Computed values

Calculations on neutral antisite selenium on the lead sublattice in rock-salt lead selenide (supercell size: 32 atoms) with rev-vdW-DF2 yield an average outward displacement of the defect's nearest neighbors of -0.049 Å and a maximum displacement of a host atom from its unrelaxed position of 0.049 Å.
With PET-MAD-S 1.6 (machine-learned potential), we obtain for ordered Ga₀.₆Al₀.₄As (Imm2, no. 44) a ΔH_f of -0.51 eV per atom.
With rVV10, we obtain for a neutral hydrogen interstitial in FeNbS₄ (P-6m2, no. 187) (24-site supercell, all Δμ = 0 relative to the elemental phases) an E_f of 1.47 eV.
Calculations on a neutral tellurium monovacancy in CdHgSeTe (P3m1, no. 156) (36-site supercell, all Δμ = 0 relative to the elemental phases) with DFT-PBEsol yield an E_f of 1.50 eV.
Calculations on a film with its surfaces parallel to the (010) planes of CoFe (slab thickness ca. 10 Å, Miller indices {110} referred to the underlying cubic lattice) with DFT-PBE yield a magnetic moment per atom of 2.24 μB per atom.
With DFT-PBEsol, we obtain for Y3Si2I (P-3m1) a ΔH_f of -0.91 eV per atom.
Calculations on the (010) surface plane of YTaSi₂ (Pmc2₁, no. 26) (15.9 Å thick film) with DFT-r2SCAN yield an average DOS within approximately ±0.2 eV of the Fermi level of 0.460 states/eV per atom.
In the lab, BeSe (F-43m) shows a band gap of 4.3 eV (adamantine, 300 K). Calculations on zinc-blende beryllium selenide (F-43m, no. 216) with PW91 yield a calculated band gap of 2.62 eV.
Calculations on Al₆As₄SbP (Cm, no. 8) with PET-OMat-S (machine-learned potential) yield a ΔH_f of -0.43 eV per atom.
With DFT-PBEsol, we obtain for ScInGa₂Al₄O₁₂ (P1, no. 1) a ΔH_f of -2.67 eV per atom.
With DFT (LDA), we obtain for the (11-20) surface plane of MgZn₃S₂Se₂ (P3m1, no. 156) (9.8 Å thick film) a calculated minimum direct band gap of 2.126 eV.
Calculations on a neutral native germanium interstitial in ordered Ge₀.₇₅Si₀.₂₅O₂ (C2, no. 5) (supercell size: 24 atoms) with DFT-PBEsol yield a calculated width of the largest electronic gap close to E_F of 2.547 eV and a calculated highest occupied to lowest unoccupied eigenvalue gap of 2.547 eV.